Simulation summary

When gaseous RuI(CO)4⁻ (singlet, anion of: tetracarbonyliodoruthenium) is calculated with ωB97X-D3(BJ), the largest C-Ru-I angle is 119 degrees.
We ran ωB97X-D3(BJ) on gaseous RuI(CO)3 (name: tricarbonyliodoruthenium) and found that its largest C-Ru-I angle is 180 degrees.